Computed values

| crystal | system | theory | remark | d$_{min}$(W–X), X = any neighbouring atom [angstrom] |
|---|---|---|---|---|
| single interstitial W atom in a-HfO$_2$ | charge state 0, averaged over the lowest-energy site in each cell | r2SCAN | this method missed its lab check; a learned potential made the glass | 2.04 |